Calculated properties

r2SCAN meta-GGA predicts that the polar Pca2₁ phase of Hf0.5Zr0.5O2 with 6.25 cat.% Sr and 12.5 cat.% Nb (stress-free, one quasi-random Hf13Zr13Nb4Sr2O64 cell, uniform polarization reversal through the tetragonal structure) (remark: the same calculation in r2SCAN+rVV10 missed its lab check; probably an upper bound; real films switch at far lower fields) has an intrinsic coercive field from the path's steepest slope (forward) of 8.0 MV/cm and an intrinsic coercive field from the path's steepest slope (backward) of 11.0 MV/cm.
DD-PBE0 on HSE06 geometries gives Ge on Y's site next to Si on Y's site in cubic Y2O3 [Ia-3] (charge +1, spin 1/2, on the Y site with 6 O at a mean 2.28 Å and the Y site with 6 O at a mean 2.28 Å, about C1 symmetry, nucleus: O with 1 Ge at 1.85 Å and 3 Y at 2.36 to 2.48 Å, 1.85 Å from the atom with the most spin) (remark: this charge is never the stable one) an isotropic ¹⁷O hyperfine coupling a of -29.6 MHz, an axial ¹⁷O hyperfine coupling b (A∥ = a + 2b) of -9.35 MHz, a quadrupole coupling eQVzz/h of ¹⁷O of -4.97 MHz and a net spin on the atom (in its Voronoi cell) of 0.056 electrons.